Q: What does r2SCAN give for Be and Ge co-doped wurtzite AlN (16.7% and 16.7% of cation sites, respectively) (fully relaxed, single Al₃₂Be₈Ge₈N₄₈ SQS) (remark: not checked against measurements)?
A: The cell length a is 3.070 Å and the cell length c is 4.942 Å.

Q: What does HSE06 give for polar o-phase HfO₂ with Zr replacing 50% of the cations plane by plane, in adjacent cation planes normal to its a axis (unstrained Hf₁₆Zr₁₆O₆₄ supercell)?
A: The cell length a is 5.256 Å, the unit-cell edge b is 5.045 Å and the cell length c is 5.072 Å.